First-principles data

HfO₂ [Pca2₁], carbon–carbon complex (C_O–C_O), charge +1, spin 1/2, on the O site with 4 Hf at a mean 2.18 Å and the O site with 4 Hf at a mean 2.18 Å, about C1 symmetry, nucleus: O with 3 Hf at 2.05 to 2.12 Å, 2.7 Å from the atom with the most spin by PBEsol on HSE06 geometries (remark: the electron may be partly the host's own) => ¹⁷O Fermi contact term -7.19 MHz, ¹⁷O anisotropic hfi parameter (A∥ − a)/2 -4.14 MHz, nuclear quadrupole coupling constant of ¹⁷O 1.21 MHz, Voronoi atomic spin population ρ 0.031 electrons